* Bi3NiO6 (P6_3/mcm, hexagonal): r2SCAN+U+rVV10 ΔH_f -1.07 eV per atom
* VNi3P3 (Cm, monoclinic): r2SCAN+rVV10 ΔH_f -0.60 eV per atom
* Lu2Cr7N9 (C2/m, monoclinic): hybrid DFT (HSE06) ΔH_f -0.97 eV per atom
* CrSi2O5 (C2/m): r2SCAN+U+rVV10 ΔH_f -2.73 eV per atom
* Au2RuO5 (Cmmm): DFT (r2SCAN) ΔH_f -0.50 eV per atom
* NiNb2N4 (P-1): DFT (r2SCAN) ΔH_f -0.73 eV per atom
* CdAl3Sb5 (P21): DFT (r2SCAN) ΔH_f -0.20 eV per atom
* Ca5As8 (C2/m): DFT (r2SCAN) ΔH_f -0.99 eV per atom
* BaZn4O5 (P1, triclinic), spin-unpolarized: DFT (r2SCAN) ΔH_f -1.82 eV per atom
* NaPdZn (Cmcm, orthorhombic): DFT (r2SCAN) ΔH_f -0.31 eV per atom
* CdSc2O4 (Fd-3m, cubic): DFT (r2SCAN) ΔH_f -3.11 eV per atom
* Sb2PoTe2 (R-3m, rhombohedral): r2SCAN+rVV10 ΔH_f -0.08 eV per atom